- CuPd₇Ag₁₀ in #1, long dopant–dopant distance: DFT (PBEsol) (remark: doubtful: the reference from which the result counts may be unsound) pair binding energy (negative = bound) 0.049 eV
- Zr3Ag5 in P4/mmm, (110) surface, 9.4 Å film: r2SCAN meta-GGA N(E) within ~0.2 eV of E_F 0.597 states/eV per atom
- Hf₂VMo₃Si₃ in #38: r2SCAN meta-GGA density 9.215 g/cm^3, mean nearest-neighbour distance 2.562 Å, length of lattice vector a 3.351 Å, unit-cell edge length b 11.99 Å, cell length c 6.994 Å, average bond length from Hf to its 11 closest atoms 2.864 Å
- Cu₃Al₄ in #166, Sn-for-Al substitution (next to 6 Al and 6 Cu), x_Sn = 25%: HSE06 hybrid DFT N(E) within ~0.4 eV of E_F 0.276 states/eV per atom
- TaNb₂Ge₆ in #21: MACE-MPA-0 (machine-learned potential) (remark: without LO-TO splitting) ω_max(Γ) 249 1/cm
- GeTe₂ (germanium ditelluride) in #122, (110)-oriented surface, thickness t = 8.3 Å: DFT (PBEsol) ionization energy 4.32 eV
- Hf₂PtS₄Se₂ in #156, As-for-Se substitution (next to 3 Hf), x_As = 12.5%: DFT-LDA calculated energy of the lowest unoccupied state relative to the highest occupied state 0.000 eV
- CaPdAuGa₂(100) slab in #129, thickness t = 4.2 Å: HISS (remark: doubtful) electron work function 3.66 eV
- perovskite LaZrNO₂, S-for-N substitution, sublattice concentration 1/8: r2SCAN meta-GGA length of lattice vector a 5.750 Å, unit-cell edge length b 8.710 Å, cell length c 5.749 Å, average distance from the dopant site to its 4 nearest neighbors 2.665 Å, relative change in mean atomic volume 2.233 %
- Ca₂LaAg₂Ge₂(112̄0) slab in #166, thickness t = 4.6 Å: r2SCAN meta-GGA mean nearest-neighbour distance 2.800 Å, film thickness measured between the outermost atomic centers 3.211 Å, shortest interatomic contact 2.630 Å
- ScCoCuIn(110) slab in #216, thickness t = 4.4 Å: DFT (PBEsol) magnetic moment 0.00 μ_B/atom
- BaZrWN₄(110) slab in #11, thickness t = 8.0 Å: r2SCAN+SOC (remark: doubtful: the cells may differ in a second way, such as a distortion that only some of them made, so their differences needn't come from the stated change) EA 1.70 eV